Measurements on Ag (cubic close-packed, Fm-3m) find a density of 10.5 g/cm³. Within r2SCAN, rhombohedral Ag in R-3m is found to have an a of 2.888 Å, a unit-cell edge length c of 21.59 Å, a density ρ of 10.34 g/cm^3, a mean nearest-neighbour distance of 2.888 Å and a shortest interatomic contact of 2.888 Å.
monoclinic Al3In2B3N8 in Pm was studied in PBEsol, where its density ρ equals 4.896 g/cm^3, its mean nearest-neighbour distance equals 1.727 Å, its a equals 5.385 Å, its b-axis lattice constant equals 2.965 Å, its unit-cell edge length c equals 9.664 Å and its β (conventional cell) equals 90.05 deg.
Within r2SCAN, a (010)-oriented orthorhombic NbTaAsP surface in Imm2 (3.4 Å film) is found to have an ionization potential of 5.0 eV.
In experiments on bulk MoGe2 (phase not stated), the band gap is 0 eV (metallic, no gap). a (001)-oriented orthorhombic MoGe2 surface (17.1 Å film) was studied in rev-vdW-DF2, where its calculated band gap equals 0.0 eV.
rhombohedral GaIn2Sc3N6 in R3 was studied in PBEsol, where its mean atomic volume equals 14 Å3/atom.
rhombohedral AgLiCl2 in R3m was studied in PBEsol, where its calculated min. direct gap equals 2.192 eV.
A neutral Fe vacancy (V_Fe) (6-fold site) in rhombohedral AsFe2SbO6 in R3m (30-atom cell) was studied in PBE, where its mean radial displacement of the defect's first coordination shell (positive outward) equals 0.193 Å and its displacement d_max of the most displaced host atom equals 0.333 Å.
Within MACE-MPA-0 (machine-learned potential), a (100)-oriented orthorhombic CuCoCr surface in Imm2 (3.7 Å film) is found to have a surface energy σ of 2.1 J/m^2.
orthorhombic GaIn3Sb4 in Amm2 was studied in r2SCAN+D3(BJ), where its arithmetic mean of the Voigt and Reuss shear moduli equals 24.02 GPa, its Hill-averaged Young's modulus equals 61.69 GPa, its Poisson's ratio νH in the Hill approximation equals 0.284, its Vickers hardness predicted by an empirical model equals 3.626 GPa, its polycrystalline longitudinal elastic wave velocity vl equals 3.740 km s⁻¹ and its speed of sound (shear waves, polycrystal) equals 2.053 km s⁻¹.
Within PBEsol, monoclinic TiHfN2O in Cc (remark: doubtful) is found to have a hole effective mass mh* harmonically averaged over directions of 1.607 mₑ.
Experiment gives bulk HfO2 (phase not stated) a smallest direct gap of 5.9 eV. a (100)-oriented tetragonal HfO2 surface in P4_2/nmc (5.3 Å film) was studied in HSE06@PBE, where its calculated min. direct gap equals 4.115 eV.
a (100)-oriented D022 Ni3V surface (8.7 Å film) was studied in PBEsol, where its mean nearest-neighbour distance equals 2.413 Å, its height difference between the highest and lowest nuclei in the film equals 6.910 Å and its shortest interatomic contact equals 2.389 Å.
Within r2SCAN+D3(BJ), monoclinic Ga2SeS in Cm is found to have a hole effective mass mh* harmonically averaged over directions of 0.403 mₑ.
a (100)-oriented tetragonal Ni2CeSiGe surface in I4mm (4.1 Å film) was studied in optB86b-vdW (remark: doubtful: it includes the strain energy of another functional's geometry), where its surface energy σ equals 1.7 J/m^2.
Within PET-OMat-S (machine-learned potential), a (11-20)-oriented rhombohedral FeNaO2 surface in R-3m (5.7 Å film) is found to have a surface energy σ of 1.1 J/m^2.
Measurements on MgO (Fm-3m) find an ionisation energy of 9.1 eV (UPS). a (110)-oriented MgO surface (10.5 Å film) was studied in PBE+D3(BJ), where its ionization potential equals 4.7 eV.
a (100)-oriented orthorhombic Zn4HgSe4Te surface in Imm2 (6.3 Å film) was studied in AM05 (remark: doubtful: it includes the strain energy of another functional's geometry), where its surface energy σ equals 0.3 J/m^2.
Within PBEsol, a two-dimensional crystal of Pt2TeSSe2 is found to have a calculated band gap of 1.1 eV.
An Al-for-Si substitution (Al_Si) (site 1 of 2) in alpha-Si3N4 (1 in 12) was studied in PW91 (remark: doubtful: it includes the strain energy of another functional's geometry), where its energy of substitution equals 1.5 eV.
cubic SnSi3C4 in P-43m was studied in LDA, where its electron effective mass equals 0.47 mₑ.
Within RPBE, K5AuAs2 in P63/mmc is found to have a calculated max. energy gap near EF of 0.662 eV and a calculated occupied-unoccupied gap of 0.662 eV.
CsLi2AuS2 in C2/m was studied in HSE06, where its calculated band gap equals 3.5 eV.
cubic Sr3BaCl8 in Pm-3m was studied in LDA, where its polycrystalline longitudinal elastic wave velocity vl equals 4.307 km s⁻¹, its speed of sound (shear waves, polycrystal) equals 2.093 km s⁻¹ and its θD from elastic constants equals 232.2 K.
Within PBEsol, a P-for-N substitution (P_N) in TiN (1 in 16) is found to have a density of states within about 0.4 eV of the Fermi energy of 0.406 states/eV per atom.
Within PET-OMat-S (machine-learned potential), a neutral In vacancy in InAl3N4 in P3m1 (32-atom cell, from the pure elements) is found to have a formation energy of 5.0 eV.
Measurements on MoTe2 (P63/mmc) find an ionisation energy of 4.9 eV ((0001) face, photoemission). Within rev-vdW-DF2, a two-dimensional crystal of 2H-MoTe2 (2 layers) is found to have an ionization potential of 5.0 eV.
Within r2SCAN, SnSi3O8 in Immm is found to have a calculated band gap of 4.5 eV.
hexagonal PdLi in P-6m2 was studied in LDA (VWN), where its density of states within about 0.2 eV of the Fermi energy equals 0.322 states/eV per atom and its mean Fermi velocity ⟨vF⟩ equals 7.508 10⁵ m/s.
Within PBEsol, a (010)-oriented orthorhombic Ti2CN surface in Pmmn (4.2 Å film) is found to have a density of states within about 0.2 eV of the Fermi energy of 0.399 states/eV per atom.
A neutral Hf vacancy (V_Hf) (site 3 of 5) in monoclinic GeHf5N8 in Pm (28-atom cell) was studied in HSE06@PBE (remark: doubtful), where its calculated max. energy gap near EF equals 1.057 eV.
An Ag-on-Be substitution (site 1 of 3) in Be$_3$ZnTe$_4$ in R3m (1 in 12) was studied in LDA (remark: doubtful), where its net spin magnetisation per cell equals 0.209 Bohr magnetons and its maximum atom-resolved spin moment equals 0.024 Bohr magnetons.
a (110)-oriented orthorhombic SnSiO4 surface in C222_1 (5.3 Å film) was studied in PBE, where its mean nearest-neighbour distance equals 1.719 Å, its height difference between the highest and lowest nuclei in the film equals 2.983 Å and its shortest interatomic contact equals 1.629 Å.